{"formula": "orthorhombic Fe₅Al₆(001) surface", "sg": "Immm", "xc": "r²SCAN", "surface energy γ [J m⁻²]": 1.9}
{"formula": "cubic Na₃Pt₄Ge₄", "sg": "I4̄3m", "xc": "r²SCAN", "volume [Å3/atom]": 20}
{"formula": "tetragonal ScInS₃", "sg": "I4₁/amd", "case": "temperature: 600, bands: hse06, carriers: electrons, doping: 19", "xc": "AMSET without the carriers' screening of phonons (r2SCAN's bands fitted to HSE06's, with spin-orbit coupling)", "AMSET electron drift mobility at T = 600 K [cm2/V·s]": 12, "μ_e (AMSET, 600 K, second-best axis) [cm2/V·s]": 17, "fraction of electron scattering due to polar phonons in the pure crystal at 600 K [%]": 100, "intrinsic electron–polar-phonon scattering rate at 600 K [per ps]": 215.6, "electron mobility at n = 10¹⁹ cm⁻³ and 600 K (AMSET) [cm2/V·s]": 10, "AMSET n-type conductivity at 600 K for n = 10¹⁹ cm⁻³ [S/cm]": 16}
{"formula": "orthorhombic Ti(SO₄)₂ (titanium disulfate)", "sg": "Pnma", "xc": "r²SCAN", "magnetic moment [μ_B/atom]": 0.0}
{"formula": "Rb2Zn5As4", "sg": "Cmcm", "xc": "r²SCAN", "computed VBM–CBM gap [eV]": 0.6}
{"formula": "rhombohedral ordered HgTe₀.₂₅Se₀.₇₅(101̄1) surface", "sg": "R3m", "xc": "r2SCAN+rVV10", "surface energy γ [J m⁻²]": 0.3}
{"formula": "Mg3ZnO4", "sg": "Pm-3m", "xc": "r2SCAN's bands fitted to HSE06's (with spin-orbit coupling)", "band gap used in the calculation (HSE06 with spin-orbit coupling) [eV]": 4.25}
{"formula": "triclinic Cu₄Mg₂V₆O₂₁", "sg": "P1", "xc": "r2SCAN+U", "remark": "the magnetic order is undecided", "magnetic moment [μ_B/atom]": 0.1}